First-principles data

| crystal | space group | method | integrated intensity of the strongest infrared band [km/mol per formula unit] | volume-normalised total infrared band strength [km/mol per Å³] | IR intensity ratio I_max/ΣI [%] | highest zone-centre vibrational wavenumber excluding the longitudinal-optical (LO) shift [cm^-1] |
|---|---|---|---|---|---|---|
| Ca6HfS8 | Fm-3m, cubic | r2SCAN meta-GGA | 3205 | 18.73 | 47 | 309 |
| CsYMnSe3 | Cmcm, orthorhombic | PBEsol+U | 414 | 6.47 | 35 | 254 |
| Cu3SnO4 | C2/m | r2SCAN+U | 1011 | 33.59 | 30 | 690 |